Calculated properties

With scalar-relativistic LDA, we obtain for a pair of neutral S and Co atoms in vacuum (lowest-energy electronic solution found, head-on encounter, energy as ECM) (remark: not checked against measurements) a closest-approach distance at 1000 eV of 0.469 Å and a closest-approach distance at 3000 eV of 0.3147 Å.